Calculated properties

Task: estimate the HSE06 hybrid DFT result for FeSeO in P21/c.
Answer: cell volume per atom 12.1 Å^3/atom

Task: estimate the HSE06 hybrid DFT result for MgCdMn2Te4 in R3m (remark: not the ground state).
Answer: cell volume per atom 33.8 Å^3/atom